We ran DFT-r2SCAN on the 121Sb Mössbauer spectrum of Au4SnSb3 (#221) and found that its Sb isomer shift relative to InSb is -1.93 mm/s and its e²qQ for Sb is 1.25 mm/s.